Computed values

Crystal	Space group	Theory	Result
TaSiO4	C2/m	HSE06	calculated Eg^dir 1.64 eV; volumetric mass density 7.85 g cm⁻³; decomposition energy (negative if stable) 171 meV per atom
SiP4SeCl2	P21/c	HSE06	calculated Eg^dir 1.50 eV; calculated fundamental gap including spin–orbit effects 1.50 eV
RbTlGa2Te3	C2/m	r2SCAN+rVV10	calculated Eg^dir 1.31 eV
KNa3InGa3BiSb15	Pm	HSE06	calculated Eg^dir 0.69 eV